Simulation summary

amorphous InGaZnO4, O atom (bonded to 2 In, 1 Ga and 1 Zn; 3.31 Å from the defect) at an O vacancy holding two H (charge 0; as two H on metals; the missing O was bonded to 3 In and 1 Ga; nearest metals Ga at 1.7 Å, In at 2.1 Å, In at 2.3 Å, In at 2.6 Å and Zn at 3.4 Å) by DFT (r2SCAN) (remark: not checked against measurements; a learned potential made the glass; with the core hole its sign may differ) -> initial-state O 1s core-level shift (CLS) from the mean O binding energy in the defect-free film -0.33 eV, O 1s binding energy shift without final-state effects, relative to the same atom in the absence of the defect 0.11 eV